Computed values

| Formula | Space group | System | Method | Remark | Result |
|---|---|---|---|---|---|
| near-interface Si dangling bond with one Ge and two Si back-bonds at SiO₂-covered Si₀.₅Ge₀.₅(001) strained to Si | - | 0.8 Å into the Si0.5Ge0.5 from interface 2, total charge +1, reaction: Si-H + H on an anion → bare Si + H2 | r2SCAN meta-GGA | one path at one site in one model; the same calculation in HSE06 missed its lab check | E(TS) − E(neutral DB) − E(H₂, gas) − E(hole at Si₀.₅Ge₀.₅ VBM) 1.06 eV; FS energy vs. bare neutral DB, H₂(g) and a hole at the Si₀.₅Ge₀.₅ VB edge 0.69 eV |
| gaseous Ti(NMe2)3(SMe)⁺ | - | doublet, cation of: tris(dimethylamido)(methanethiolato)titanium | ωB97X-D3(BJ) | - | widest angle at titanium between Ti–N and Ti–S bonds 116 ° |
| (101)-oriented alpha-cristobalite SiO₂ with 4.9 Q3 Si-OH surface sites per nm² | - | band of the B-O stretch of O bonded to B and Si (mixed with the symmetric B-O stretch of OH bonded to B; one mode per cell) at the reacting site before the step B-O-H* + Hf(NMe2)4 → B-O-Hf(NMe2)3* + HNMe2 (earlier: BCl3 binds at O-H and loses Cl as HCl, then H2O replaces the grafted group's Cl with OH, releasing HCl (twice)), computational cell 1.6 nm² in area | DFT (PBEsol) | not checked against measurements; rough, from few k-points | infrared band strength per cell, summed over the two in-plane axes 350 km/mol |
| silicon (Si) | - | antimony–selenium complex (Sb_{Si}–Se_{Si}), charge 0, spin 1/2, about C3v symmetry, nucleus: Si with 4 Si at 2.34 to 2.36 Å, 5.79 Å from the atom with the most spin, mean of 3 alike | HSE06 hybrid DFT | probably depends on the cell's size; the isotropic part lacks core polarization | ²⁹Si A-tensor principal component of least magnitude -19.7 MHz; intermediate-magnitude principal value of the ²⁹Si hyperfine tensor -19.8 MHz; ²⁹Si principal hyperfine coupling constant of largest magnitude -21.1 MHz |
| ordered Hf₀.₅Zr₀.₅O₂ | Pc, no. 7 | tungsten replacing hafnium (W_{Hf}), polar orthorhombic phase, Hf and Zr in alternate (001) planes, charge 0, spin 1, about C1 symmetry, nucleus: Hf with 7 O at 2.03 to 2.26 Å, 3.5 Å from the atom with the most spin | PBEsol on HSE06 geometries | - | net unpaired spin inside the atomic Voronoi polyhedron 0.006 electrons |
| gallium arsenide (GaAs) | - | tungsten replacing gallium (W_{Ga}), charge 0, spin 1/2, about D2d symmetry, nucleus: Ga with 4 As at 2.45 to 2.46 Å, 8.02 Å from the atom with the most spin, mean of 4 alike | PBEsol on HSE06 geometries | the ground state is unsure | net unpaired spin inside the atomic Voronoi polyhedron 0.003 electrons |
| diamond (carbon) | - | substitutional sulfur atom (S_{C}), total spin moment of 1 μB in the +1 charge state and 0 μB in the 0 charge state | HISS | this method missed its lab check | trap level E_t − E_v (+/0) 4.30 eV; trap depth E_c − E_t (+/0) 1.72 eV |
| reaction SiH2Cl2* → SiHCl2* + H* on Si-terminated CoSi2(111) precovered with 2.7 Me-amd per nm² | - | 1.49 nm² cell, Me-amd: N,N'-dimethylacetamidinate | optB88-vdW//rev-vdW-DF2 | not checked against measurements; the layer rearranges into a lower form than its reference; the layer has a lower arrangement that the search missed | reaction energy relative to isolated adsorbed species, without coadsorbate interactions -0.57 eV |
| Rh | Fm-3m | Ca on Rh's site | r2SCAN meta-GGA | not checked against measurements | solution energy of Ca relative to bulk Ca 0.37 eV |
| amorphous 2:3:1 indium-gallium-zinc oxide | - | Zn atom (bonded to 4 O; 3.20 Å from the defect) at interstitial H (charge +1; as a hydroxyl; nearest metals Ga at 2.5 Å, In at 2.6 Å, In at 2.6 Å, In at 2.8 Å and Zn at 3.2 Å) | HSE06 on r2SCAN geometries | such values missed their lab check; a learned potential made the glass; includes a lasting rearrangement of the glass; the sign means little, as η is near 1 | ⁶⁷Zn quadrupolar coupling constant C_Q 25.7 MHz |
| unsupported 6-cation-layer (001) slab cleaved from ferroelectric o-ZrO₂ (Pca21) | - | polar c axis, 1×2 cell, 2 OH⁻ on the P+ face and 2 H⁺ on the P− face, 1 Ba_Zr + 1 V_O per 53 Å² cell, Ba in the outermost cation layer of the P− face | LDA on r2SCAN+rVV10 geometries | the same calculation in r2SCAN+rVV10 missed its lab check; includes a lasting rearrangement of the host | E_seg of Ba referenced to the middle of the film, negative = favorable -2.319 eV per Ba |
| vacuum-separated Hf₀.₅Zr₀.₅O₂ (101) slab containing 6 cation planes and constructed from the tetragonal structure (space group P42/nmc) | - | Miller indices referred to a 3.6 × 3.6 × 5.2 Å cell, Hf and Zr alternating plane by plane, unpassivated, 1 Ba on Hf sites and 1 O vacancy per 45 Å² surface cell, dopants in the central layers | r2SCAN+rVV10 | not checked against measurements; includes the doped film's leaving its phase | layer-resolved mean bond-vector change on doping, cation layer 1 from either surface, face-averaged 0.51 Å; layer-resolved mean bond-vector change on doping, cation layer 2 from either surface, face-averaged 0.54 Å; layer-resolved mean bond-vector change on doping, cation layer 3 from either surface, face-averaged 0.54 Å |
| bond-breaking step Ir(CH₂CHCH₂)₃* → Ir(CH₂CHCH₂)₂(CH₂CCH₂)* + hydrogen adatom on iridium (111) with a preadsorbed CO density of 5.6 nm⁻² | - | slab area 1.61 × 10⁻¹⁴ cm² per cell | harmonic transition-state theory on RPBE//rev-vdW-DF2 | the barrier may be too low, as DFT didn't follow the whole path; may be too fast, as any rise to the separated fragments isn't counted; the reactant is unbound in this method, so this means little | log₁₀ of the forward rate constant k_f (s⁻¹) at 200 °C 3.3; log₁₀ of the forward rate constant k_f (s⁻¹) at 300 °C 5.0; log₁₀ of the forward rate constant k_f (s⁻¹) at 400 °C 6.2 |
| amorphous 3:2:1 indium-gallium-zinc oxide | - | Ga atom (bonded to 4 O; 2.67 Å from the defect) at an O vacancy (charge +2; the missing O was bonded to 1 In and 2 Ga; nearest metals In at 1.9 Å, Ga at 2.2 Å, Ga at 2.7 Å, Ga at 3.4 Å and Ga at 3.5 Å) | r2SCAN meta-GGA | such values missed their lab check; a learned potential made the glass; includes a lasting rearrangement of the glass; the sign means little, as η is near 1 | NQCC C_Q for Ga-71 17.1 MHz; quadrupolar asymmetry 0.99 |
| dissociation of SiH₃CH₃* into CH₃* and SiH₃* on the Si-terminated TaSi₂(101̄2) slab precovered by N(CH₃)₂ at 3.9 per nm² | - | slab area 1.53 × 10⁻¹⁴ cm² per cell | RPBE//rev-vdW-DF2 | the layer rearranges into a higher form than its reference, and a lower one may exist; only an estimate, as no saddle converged; the clean surface's value is doubtful | transition-state destabilisation relative to the clean surface, both energies referenced to the gas (positive = less stable) 2.53 eV |
| tetragonal rutile tin dioxide | - | cobalt replacing tin (Co_{Sn}), charge +1, spin 1, about C2v symmetry, nucleus: Sn with 6 O at 2.04 to 2.13 Å, 3.58 Å from the atom with the most spin, mean of 2 alike | PBEsol on HSE06 geometries | the ground state is unsure; another electronic state than HSE06's; not a gapped ground state in this method | net unpaired spin inside the atomic Voronoi polyhedron 0.000 electrons |